barium bismuth tantalum oxide (Ba2BiTaO6) [R-3, no. 148]; DFT-r2SCAN; density-of-states mass of the electrons 1.31 mₑ; electron mass in the lightest direction 0.53 mₑ; electron mass in the heaviest direction 0.58 mₑ; electrons' distance to the next band at their edge 0.42 eV; density-of-states mass of the holes 0.72 mₑ; hole mass in the lightest direction 0.41 mₑ
NbS2Br2 [C2/m, no. 12]; r2SCAN+D4; density-of-states mass of the electrons 1.35 mₑ; electrons' least distance to the next band, among the states near their edge 0.47 eV; electron mass in the lightest direction 0.78 mₑ; electron mass in the heaviest direction 2.79 mₑ; electrons' distance to the next band at their edge 0.63 eV; density-of-states mass of the holes 5.08 mₑ
zinc hafnium sulfide (ZnHfS3) [Cmc2_1, no. 36]; r2SCAN+rVV10; density-of-states mass of the electrons 2.32 mₑ; electron mass in the lightest direction 0.32 mₑ; electron mass in the heaviest direction 5.81 mₑ; electrons' distance to the next band at their edge 0.29 eV; density-of-states mass of the holes 2.46 mₑ; hole mass in the lightest direction 0.83 mₑ
barium rhenium oxide (Ba16Re6O37) [C2/m, no. 12]; DFT-r2SCAN; density-of-states mass of the electrons 1.69 mₑ; electron mass in the lightest direction 0.69 mₑ; electrons' distance to the next band at their edge 0.36 eV; density-of-states mass of the holes 4.04 mₑ; hole mass in the lightest direction 0.53 mₑ; holes' distance to the next band at their edge 0.20 eV
gallium chromium sulfide (GaCr3S6) [R3, no. 146]; DFT-r2SCAN; density-of-states mass of the electrons 2.69 mₑ; electron mass in the lightest direction 1.26 mₑ; electron mass in the heaviest direction 1.27 mₑ; electrons' distance to the next band at their edge 0.43 eV; density-of-states mass of the holes 0.68 mₑ; hole mass in the lightest direction 0.86 mₑ
Ge4Te3Se [R3m, no. 160]; r2SCAN+rVV10; density-of-states mass of the electrons 0.84 mₑ; electron mass in the lightest direction 0.20 mₑ; electron mass in the heaviest direction 0.52 mₑ; electrons' distance to the next band at their edge 0.34 eV; density-of-states mass of the holes 0.77 mₑ; hole mass in the lightest direction 0.19 mₑ
inverse spinel Zn2SnO4 [Imma]; DFT-r2SCAN; density-of-states mass of the electrons 0.25 mₑ; electron mass in the lightest direction 0.25 mₑ; electron mass in the heaviest direction 0.25 mₑ; electrons' distance to the next band at their edge 3.39 eV; density-of-states mass of the holes 6.26 mₑ; hole mass in the lightest direction 0.79 mₑ; vs lab value: Zn2SnO4 (Fd-3m): electron mass 0.23 m_e
bismuth manganese telluride (Bi2Mn2Te5) [P-3m1, no. 164]; r2SCAN+rVV10; density-of-states mass of the electrons 0.95 mₑ; electron mass in the lightest direction 0.25 mₑ; electron mass in the heaviest direction 0.65 mₑ; electrons' distance to the next band at their edge 0.36 eV; density-of-states mass of the holes 0.90 mₑ; hole mass in the lightest direction 0.42 mₑ
Cs2O2 [Immm]; r2SCAN+rVV10; density-of-states mass of the electrons 0.93 mₑ; electron mass in the lightest direction 0.55 mₑ; electron mass in the heaviest direction 0.70 mₑ; electrons' distance to the next band at their edge 1.13 eV; density-of-states mass of the holes 1.73 mₑ; hole mass in the lightest direction 1.32 mₑ
Zn2MgTeO6 [R3, no. 146]; DFT-r2SCAN; density-of-states mass of the electrons 0.32 mₑ; electron mass in the lightest direction 0.32 mₑ; electron mass in the heaviest direction 0.33 mₑ; electrons' distance to the next band at their edge 3.86 eV; density-of-states mass of the holes 6.94 mₑ; hole mass in the lightest direction 3.51 mₑ
bismuth bromide (BiBr3) [Cmcm, no. 63]; r2SCAN+D4; density-of-states mass of the electrons 0.55 mₑ; electrons' least distance to the next band, among the states near their edge 0.89 eV; electron mass in the lightest direction 0.29 mₑ; electron mass in the heaviest direction 1.50 mₑ; electrons' distance to the next band at their edge 1.04 eV; density-of-states mass of the holes 3.43 mₑ
Ac2O2Te [I4/mmm]; DFT-r2SCAN; density-of-states mass of the electrons 0.48 mₑ; electron mass in the lightest direction 0.34 mₑ; electron mass in the heaviest direction 1.16 mₑ; electrons' distance to the next band at their edge 0.44 eV; density-of-states mass of the holes 4.13 mₑ; hole mass in the lightest direction 0.45 mₑ
CoCu2Sr2O2Se2 [I4/mmm, no. 139]; DFT-r2SCAN; density-of-states mass of the electrons 0.84 mₑ; electron mass in the lightest direction 0.60 mₑ; electron mass in the heaviest direction 1.43 mₑ; electrons' distance to the next band at their edge 0.58 eV; density-of-states mass of the holes 3.36 mₑ; hole mass in the lightest direction 0.80 mₑ
RhPtSeBr5 [P-1, no. 2]; r2SCAN+rVV10; density-of-states mass of the electrons 3.11 mₑ; electron mass in the lightest direction 0.64 mₑ; electron mass in the heaviest direction 19.56 mₑ; electrons' distance to the next band at their edge 0.38 eV; density-of-states mass of the holes 3.01 mₑ; hole mass in the lightest direction 1.65 mₑ
BiSBr [Pnma]; DFT-r2SCAN; density-of-states mass of the electrons 1.73 mₑ; electron mass in the lightest direction in r2SCAN 0.30 mₑ; electron mass in the heaviest direction 1.71 mₑ; electrons' distance to the next band at their edge 0.18 eV; density-of-states mass of the holes 2.41 mₑ; hole mass in the lightest direction 1.72 mₑ
TiZrN2I2 [Pmm2, no. 25]; r2SCAN+D4; density-of-states mass of the electrons 1.23 mₑ; electrons' least distance to the next band, among the states near their edge 1.33 eV; electron mass in the lightest direction 0.30 mₑ; electrons' distance to the next band at their edge 1.53 eV; density-of-states mass of the holes 0.58 mₑ; holes' least distance to the next band, among the states near their edge 0.35 eV